Simulation summary

[HSE06] Ca2Pd2Ga (space group C2/c), (100) surface, 19.1 Å film (remark: doubtful: it includes the strain energy of another functional's geometry): surface energy = 0.89 J/m²
[r²SCAN] (110)-oriented tetragonal Fe3Co3Ni surface (space group #107), 8.7 Å thick: work function = 4.39 eV